Simulation summary

crystal  case  method  remark  result
atomic fluorine occupying a subsurface interstice of silicon/titanium-terminated Ti5Si3(0001)  2 F* per cell, areal density 4.2 nm⁻², weakest-binding one moved to its minimum-energy site in the first 2.15 Å under the surface, other F* staying adsorbed  rev-vdW-DF2  run without spin, though it may be magnetic  ν_min(F) (lowest of 3 modes, fixed host) 228 cm-1; F vibrational frequency (second highest of three modes, frozen lattice) 239 cm-1; F vib. freq. (fixed host, max. of 3 modes) 310 cm-1
TS for inward diffusion of F at Al-terminated NiAl(100)  7 F adatoms per cell (10.6 per nm²), the least tightly bound one between its lowest-energy adsorbed and absorbed (up to 2.15 Å deep) states, the rest staying on the surface  rev-vdW-DF2  rough, as the saddle is mainly a motion of other atoms; the saddle leads to a state with a displaced host atom  F vibrational frequency (lower of two transverse modes, frozen lattice) 226 cm-1; ν⊥(F) (higher of two modes perpendicular to the path, fixed host) 475 cm-1
single F atom inserted into amorphous Ru37Ta37N26  in one cell, at the highest saddle of the easiest endless path, with nearby atoms Ta 2.07, Ta 2.13, Ru 2.14, Ru 2.24 Å away  DFT-r2SCAN  a learned potential made the glass; no mode is imaginary here, as the unstable one also moves the host  fluorine vibrational wavenumber in the fixed host (lowest of three modes) 209 cm-1; second-highest of the three vibrational frequencies of F in the frozen host 375 cm-1; ω_max of the three F vibrational modes in the frozen-host approximation 402 cm-1
subsurface interstitial F under the Si-terminated hexagonal MoSi2(10-11) surface  F coverage 5.6 atoms/nm² (4 per cell), most weakly bound atom at its most stable site 2.15–4.3 Å below the surface, the rest staying adsorbed  rev-vdW-DF2  metastable, as a structure with a displaced host atom lies lower  ν_min(F) (lowest of 3 modes, fixed host) 267 cm-1; F vibrational frequency (second highest of three modes, frozen lattice) 327 cm-1; F vib. freq. (fixed host, max. of 3 modes) 484 cm-1